{"compound": "AgAuCl6", "space_group": "R-3, no. 148", "method": "DFT-r2SCAN", "remark": "doubtful", "hole effective mass (harmonic mean over directions) [m0]": 1.794}